| compound | symmetry | system | functional | remark | result |
|---|---|---|---|---|---|
| cubic ZrMoZn₄ | #216 | neutral vacant Zn site (Va_Zn), 24-atom cell | HSE12 | - | density of states within about 0.4 eV of the Fermi level 0.370 states/eV per atom |
| tetragonal Mn₂CoRh₅Al₈ | #139 | - | DFT-PBEsol | - | density of states within about 0.4 eV of the Fermi level 0.456 states/eV per atom; spin polarisation near the Fermi level -38.36 %; largest spin moment on one atom 1.721 μB; energy of mixing from MnCo3Al4 and MnRh3Al4 in the P4/mmm structure 10.04 meV/atom |
| SrLaCu2As2 | P-3m1 | - | DFT-r2SCAN | - | density of states within about 0.4 eV of the Fermi level 0.312 states/eV per atom |
| V5S4 | I4/m | I substituting for S, 1 in 12 | rev-vdW-DF2 | - | density of states within about 0.4 eV of the Fermi level 0.714 states/eV per atom |
| orthorhombic Ta₅V₅Si₆ | #38 | neutral interstitial N (Nᵢ), 32-atom cell | r2SCAN+rVV10+SOC | - | density of states within about 0.4 eV of the Fermi level 0.573 states/eV per atom |
| orthorhombic Hf₄C₃O | #65 | neutral native C interstitial (Cᵢ), 32-atom cell | r2SCAN+SOC | - | density of states within about 0.4 eV of the Fermi level 0.206 states/eV per atom |
| HfCoSi | Pnma | W substituting for Hf, 1 in 8 | r2SCAN+SOC | - | density of states within about 0.4 eV of the Fermi level 0.578 states/eV per atom |
| CuAl2-type Ta₂Ni | - | Ge incorporated on the Ni sublattice (Ge_Ni), 12.5% Ge | DFT-PBEsol | - | density of states within about 0.4 eV of the Fermi level 0.871 states/eV per atom |
| orthorhombic NiB | #63 | C incorporated on the B sublattice (C_B), 8.33% C | vdW-DF | - | density of states within about 0.4 eV of the Fermi level 0.365 states/eV per atom |
| orthorhombic HfPdSb | #62 | - | r2SCAN+SOC | - | density of states within about 0.4 eV of the Fermi level 0.393 states/eV per atom |
| hexagonal MgYIn | #189 | - | TASK | - | density of states within about 0.4 eV of the Fermi level 0.182 states/eV per atom |
| tetragonal La₂AgAl₇ | #115 | Zn incorporated on the Al sublattice (Zn_Al) (site 2 of 5), 1 in 28 | DFT-HSE06 | - | density of states within about 0.4 eV of the Fermi level 0.250 states/eV per atom |
| trigonal LaInAl | #157 | Sn incorporated on the In sublattice (Sn_In), 1 in 9 | DFT-r2SCAN | - | density of states within about 0.4 eV of the Fermi level 0.546 states/eV per atom |
| orthorhombic Mg₃SiGe | #26 | - | TM | - | density of states within about 0.4 eV of the Fermi level 0.286 states/eV per atom; energy of mixing from Mg3Si2 and Mg3Ge2 in the P4/mbm structure -0.105 meV/atom |
| L10 CoPt | - | Lu incorporated on the Pt sublattice (Lu_Pt), 1 in 16 | HISS | doubtful: it relaxed to a cell whose proportions differ from the given one's by over 8% | density of states within about 0.4 eV of the Fermi level 0.262 states/eV per atom; spin polarisation near the Fermi level -32.83 %; net spin moment of the cell 42.86 μB; largest spin moment on one atom 2.569 μB |
| tetragonal TaW₇ | #123 | Pb incorporated on the Ta sublattice (Pb_Ta), 1 in 4 | SOGGA | - | density of states within about 0.4 eV of the Fermi level 0.419 states/eV per atom |
| HfPd4Te5Se5 | P3m1 | neutral Te vacancy (site 3 of 5), 45-atom cell | rev-vdW-DF2 | - | density of states within about 0.4 eV of the Fermi level 0.448 states/eV per atom |
| orthorhombic PdSn₅ | #69 | Co incorporated on the Pd sublattice (Co_Pd), 1 in 4 | DFT-PBEsol | - | density of states within about 0.4 eV of the Fermi level 0.493 states/eV per atom |
| orthorhombic Ca₃Pt₃NiPd₂Ge₆ | #22 | - | DFT-r2SCAN | - | density of states within about 0.4 eV of the Fermi level 0.492 states/eV per atom |
| Ag2Al | P2/m | Mg substituting for Ag (next to 10 Ag and 2 Al), 1 in 16 | DFT-HSE06 | - | density of states within about 0.4 eV of the Fermi level 0.226 states/eV per atom |
| cubic DyPd₂In | #225 | - | OFR2 | - | density of states within about 0.4 eV of the Fermi level 1.488 states/eV per atom; spin polarisation near the Fermi level -66.02 %; largest spin moment on one atom 4.612 μB |
| MnAg3Se4 | I-42m | Re substituting for Mn, 1 in 4 | MS1 | - | density of states within about 0.4 eV of the Fermi level 0.450 states/eV per atom; spin polarisation near the Fermi level 43.73 %; net spin moment of the cell 8.132 μB; largest spin moment on one atom 3.758 μB |
| Nb4V2CN5 | P3m1 | As substituting for N (site 4 of 5), 1 in 20 | SG4 | - | density of states within about 0.4 eV of the Fermi level 0.401 states/eV per atom |
| trigonal Mg₃RhAl₃Si₂ | #157 | neutral vacant Si site (Va_Si), 54-atom cell | DFT-HSE06 | doubtful | density of states within about 0.4 eV of the Fermi level 0.257 states/eV per atom |
| Ti2Pd9Ge | P4/mmm | Li substituting for Pd (site 3 of 4), 1 in 36 | r2SCAN+SOC | - | density of states within about 0.4 eV of the Fermi level 0.355 states/eV per atom |
| tetragonal SrMgIrGe₂ | #119 | - | DFT-r2SCAN | - | density of states within about 0.4 eV of the Fermi level 0.526 states/eV per atom |
| Ba2YPd3Sb4 | C222 | - | DFT-HSE06 | - | density of states within about 0.4 eV of the Fermi level 0.308 states/eV per atom |
| tetragonal HfZrBi | #107 | neutral vacant Zr site (Va_Zr), 27-atom cell | OFR2 | - | density of states within about 0.4 eV of the Fermi level 0.682 states/eV per atom |
| LuCu2O4 | I41/a | - | DFT-PBEsol | - | density of states within about 0.4 eV of the Fermi level 0.396 states/eV per atom; spin polarisation near the Fermi level 28.77 %; largest spin moment on one atom 0.245 μB |
| SrNiAl2 | R3m | Ag substituting for Ni, 25% Ag | DFT (LDA) | - | density of states within about 0.4 eV of the Fermi level 0.566 states/eV per atom |
| IrRh2Zn | I-4m2 | neutral Rh-on-Zn antisite, 32-atom cell | DFT-HSE06 | doubtful: the average over energy may be far from the value at the Fermi level itself, and can even change the other way | density of states within about 0.4 eV of the Fermi level 0.536 states/eV per atom |
| monoclinic Ag₇Al₃ | #6 | Au incorporated on the Ag sublattice (Au_Ag) (site 3 of 7), 1 in 28 | DFT (LDA) | doubtful | density of states within about 0.4 eV of the Fermi level 0.252 states/eV per atom |